First-principles data

Within LDA, Ag2BaSb4Ti [P4mm] is found to have a density of 7.627 g/cm³, a mean distance to the nearest neighbour of 2.915 Å, a lattice constant a of 4.257 Å, a lattice constant c of 10.67 Å and a mean distance from the Ti site to its 12 nearest neighbours of 3.113 Å.
Within r²SCAN, Pb2STe [R-3m] is found to have a density of 7.808 g/cm³, a mean distance to the nearest neighbour of 3.076 Å, a lattice constant a of 4.423 Å, a lattice constant c of 21.62 Å and a mean distance from the Pb site to its 6 nearest neighbours of 3.129 Å.